Calculated properties

compound & space group & method & result & observed \\
\hline
tetragonal Sc$_{5}$MgAu$_{4}$ & #123 & r2SCAN & electrons per atom (filled shells, Sc 3d) 1.9; band centre from the Fermi level (filled shells, Sc 3d) -2.13 eV; electrons per atom (filled shells, Au 5d) 9.6; band centre from the Fermi level (filled shells, Au 5d) -5.22 eV & - \\
tetragonal TbRuAsO & #129 & r2SCAN & nearest neighbours (Tb–O) 2.27 Å; nearest neighbours (Ru–As) 2.41 Å & - \\
tetragonal Fe$_{7}$Ir & #139 & r2SCAN & unscreened plasma energy of free electrons 4.46 eV; least unscreened plasma energy over polarisations 4.36 eV; lowest plasmon 15.88 eV; plasmonic quality −ε1/ε2 at 633 nm 0.16; sunlight absorbed by an opaque piece 38 %; daylight through a 10 nm film 23 % & - \\
Pd2RuF8 & C2/m & r2SCAN & electrons per atom (filled shells, Pd 4d) 8.3; band centre from the valence band top (filled shells, Pd 4d) -2.51 eV; electrons per atom (filled shells, Ru 4d) 5.6; band centre from the valence band top (filled shells, Ru 4d) -4.05 eV; electrons per atom (filled shells, F 2p) 5.6; band centre from the valence band top (filled shells, F 2p) -4.98 eV & - \\
NiPdAs & P-62m & r2SCAN & shear modulus 26.3 GPa; Young's modulus 75.0 GPa; Poisson ratio 0.42; density 9.64 g/cm³; hydrostatic bulk modulus 166 GPa; universal anisotropy index 0.72 & NiPdAs (majakite): density 10.5 g/cm³ (calculated from cell, X-ray) \\
monoclinic NpSe$_{2}$S & #11 & r2SCAN+rVV10 & electron mass within layers 5.9 m_e; electron density of states mass 10 m_e; effective density of conduction states at 300 K 8.2e+20 per cm³; distance to the next conduction band of its spin 0.00 eV; hole mass 0.38 m_e; hole mass within layers 0.26 m_e & - \\
hexagonal NbFe$_{6}$Ge$_{6}$ & #191 & r2SCAN & mean Bader charge (Nb) 1.06 e; mean Bader charge (Fe) 0.16 e; mean Bader charge (Ge) -0.34 e & - \\
Ca5Mg4Rh4 & I4/m & r2SCAN & resistivity times mean free path along worst axis 28.1 ×10⁻¹⁶ Ω m² & - \\
La2RuInC & P4/mmm & r2SCAN & formation energy -0.39 eV per atom & - \\
monoclinic C$_{16}$H$_{6}$CoN$_{10}$ & #14 & r2SCAN+rVV10 & field gradient Vzz (Co) 11.8 ×10²¹ V/m²; field gradient's asymmetry (Co) 0.50; quadrupole coupling size (Co) 120 MHz; highest NQR line (Co) 25.0 MHz & - \\
monoclinic Cm$_{2}$Cl$_{5}$ & #15 & r2SCAN & effective density of valence states at 300 K 1.2e+21 per cm³; distance to the next valence band of its spin 0.00 eV & - \\
Na2NiRh3F12 & R-3m & r2SCAN+U & magnetisation 0.041 T; spin polarisation at Fermi level -100 % & - \\